r2SCAN run on GaInNiTe4 (I-4) finished: DOS within ~0.2 eV of EF = 0.819 states/eV per atom